Simulation summary

Within DFT (r2SCAN), V_O with NH added near the interface of o-HfO2(100) on a-SiO2 (0.7 Å deep in the o-phase HfO2, relative to interface 1) (remark: one site in one model; shallow levels aren't counted; the passivant doesn't stay bonded at the defect; includes a wider rearrangement of the stack; its depth differs with its charge) is found to have a favoured charge state with the Fermi level at the valence band edge of orthorhombic HfO2 of 5 e and a preferred charge state with EF at the bottom of the conduction band of orthorhombic HfO2 of 0.00 e.